Computed values

| Compound | Symmetry | Theory | Remark | Formation energy [eV per atom] | experimental value |
|---|---|---|---|---|---|
| B1 TaC | - | revPBE | doubtful: it includes the strain energy of another functional's geometry | -0.7 | formation enthalpy = -143.6 kJ/mol (298 K) |
| AlBN₂ | P3m1 | MACE-MPA-0 (machine-learned potential) | - | -1.0 | - |
| pyrochlore La₂Hf₂O₇ | - | PBE | doubtful: it includes the strain energy of another functional's geometry | -3.6 | - |
| CsAuBr3 perovskite | I4/mmm | PBE | - | -1.0 | - |